| Crystal | System | Theory | Remark | ¹⁷O quadrupolar coupling constant C_Q [MHz] | η (EFG) |
|---|---|---|---|---|---|
| amorphous InGaZnO4 | O atom (bonded to 1 In, 2 Ga and 1 Zn; 2.74 Å from the defect) at an O vacancy (charge +2; the missing O was bonded to 2 In and 2 Ga; nearest metals Ga at 2.2 Å, In at 2.3 Å, Ga at 2.3 Å, In at 2.7 Å and Zn at 3.0 Å) | DFT (r2SCAN) | such values missed their lab check; a learned potential made the glass; includes a lasting rearrangement of the glass | -3.38 | 0.86 |